C10H13ClN2O3S in P21 by r2SCAN+rVV10 => number of 2p electrons per nitrogen atom in filled states 3.8, N 2p-band center vs. VBM (occupied states) -4.81 eV, number of 3p electrons per sulfur atom in filled states 1.5, S 3p-band center vs. VBM (occupied states) -7.13 eV, number of 3p electrons per chlorine atom in filled states 5.1, Cl 3p-band center vs. VBM (occupied states) -2.90 eV
MgAl2Si6O16 in P1 by DFT (r2SCAN) => average electron effective mass 0.54 m0
chromium nitride (Cr4N) in I41md by DFT (r2SCAN) => total magnetic moment per atom 0.00 μB/atom
intermetallic Nb2MnPt3 in Cmmm by DFT (r2SCAN) => ħω_p 4.09 eV, root mean square (RMS) electron velocity on the Fermi surface 4.14 ×10⁵ m/s, ρ0 × λ 13.6 ×10⁻¹⁶ Ω m², ωp,min 2.88 eV, ωp,max 5.05 eV, ρλ product along the best axis 9.88 ×10⁻¹⁶ Ω m²
intermetallic HfPt2Zn in Fm-3m by DFT (r2SCAN) => interband ε2 at 0.5 eV 98, interband ε2 at 0.75 eV 70, interband ε2 at 1 eV 38, interband ε2 at 1.25 eV 13, interband ε2 at 1.5 eV 6.9, interband ε2 at 2 eV 3.5
intermetallic Fe2Pd2Au in C2/m by DFT (r2SCAN) => saturation magnetization 1.13 T, P(EF) -46 %
Ca6Au5Ga in Immm by DFT (r2SCAN) => mean Bader basin volume V_Bader of Ca 13.9 Å³, mean Bader basin volume V_Bader of Au 33.7 Å³, mean Bader basin volume V_Bader of Ga 31.1 Å³
cesium vanadium tungsten oxide (CsV2WO8) in P-3m1 by r2SCAN+U => interband ε2 at 3 eV 0.31, interband ε2 at 5 eV 3.5
intermetallic NiPdCu in I4mm by DFT (r2SCAN) => Vzz(Ni) -1.11 ×10²¹ V/m², ηQ(Ni) 0.31, modulus of the nickel nuclear quadrupole coupling e²Qq/h 4.35 MHz, highest nuclear quadrupole resonance frequency of nickel 2.21 MHz, Vzz(Pd) 1.90 ×10²¹ V/m², ηQ(Pd) 0.11
potassium sodium lithium telluride (K2NaLiTe2) in Ibam by r2SCAN+rVV10 => splitting of the top two valence bands 0.00 eV
BaCoNiGe2 in I-4m2 by DFT (r2SCAN) => Vzz(Ge) 7.26 ×10²¹ V/m², ηQ(Ge) 0.22, modulus of the germanium nuclear quadrupole coupling e²Qq/h 34.4 MHz, highest nuclear quadrupole resonance frequency of germanium 5.71 MHz
intermetallic La2AlSn2 in Immm by DFT (r2SCAN) => total magnetic moment per atom 0.12 μB/atom
RhB in P63/mmc by DFT (r2SCAN) => spectral extent of optical hyperbolicity 0.00 eV, mean imaginary dielectric constant ε₂ due to interband transitions at wavelengths of 800 to 2500 nm 9.7
C14H12F2MnO6 in P21/c by r2SCAN+rVV10 => me* at 9° from c 2.3 m0, effective electron mass in the b direction 2.6 m0, electron effective mass at 9° from the normal to the bc plane 4.0 m0
scheelite erbium vanadate by DFT (r2SCAN) => elastic constant C11 278 GPa, elastic constant C12 136 GPa, elastic constant C13 109 GPa, elastic constant C33 239 GPa, elastic constant C44 64.0 GPa, elastic constant C66 78.1 GPa
Pt4GeSi in P4/mmm by DFT (r2SCAN) => number of 5d electrons per platinum atom in filled states 9.0, centroid of the occupied Pt 5d PDOS (EF = 0) -4.06 eV, number of 4s electrons per germanium atom in filled states 1.4, centroid of the occupied Ge 4s PDOS (EF = 0) -10.16 eV, number of 4p electrons per germanium atom in filled states 2.8, centroid of the occupied Ge 4p PDOS (EF = 0) -5.21 eV
rubidium sodium molybdenum fluoride (RbNa2MoF6) in Pnnm by r2SCAN+U shifted to the HSE06 gap => E_onset (direct absorption, α = 1/μm) 7.16 eV, theoretical energy difference ΔE (absorption onset minus band gap) 3.35 eV, E_onset (direct absorption, α = 10/μm) 8.20 eV, direct optical absorption coefficient α at λ = 589 nm 0.00 per μm, ideal solar conversion efficiency of a 0.5 micron thick PV cell without phonon-assisted absorption 0.0 %
Tl4TeIF in P21/m by r2SCAN+rVV10 => cell volume per atom 32.1 Å3/atom
intermetallic La2Au3Ga2 in Cmcm by DFT (r2SCAN) => lanthanum 5d density of states at the Fermi energy per eV per lanthanum atom 0.95, lanthanum 4f density of states at the Fermi energy per eV per lanthanum atom 0.13, gold 5d density of states at the Fermi energy per eV per gold atom 0.075, gallium 4s density of states at the Fermi energy per eV per gallium atom 0.049, gallium 4p density of states at the Fermi energy per eV per gallium atom 0.41
titanium tantalum telluride (TiTaTe4) in P2/m by r2SCAN+rVV10 => N(EF) including spin-orbit coupling 0.56 per eV per atom
CrPd5Cu4 in P4/mmm by DFT (r2SCAN) => cell volume per atom 13.5 Å3/atom
intermetallic MgTaOsAl in F-43m by DFT (r2SCAN) => energy above hull (E_hull) 54 meV per atom, atomization energy per atom 5.70 eV/atom, ρ_calc 11.34 g cm⁻³, ΔHf (incl. SOC) -0.359 eV/atom
nickel gallium vanadium selenide (NiGaV3Se8) in R3m by DFT (r2SCAN) => B/G ratio 1.76, speed of longitudinal sound waves 4.31 km s⁻¹, transverse sound velocity 2.45 km s⁻¹, mean sound velocity vm 2.73 km s⁻¹, characteristic Debye temperature Θ 295 K, minimum lattice thermal conductivity 0.68 W/m-K
yttrium rhodium silicide (Y3Rh2Si3) in Cmcm by DFT (r2SCAN) => volume-normalized absorption cross section of a small nanosphere in water (400–700 nm) 15 μm²/μm³, volume-normalized absorption cross section of a small nanosphere in water (700–1350 nm) 5.9 μm²/μm³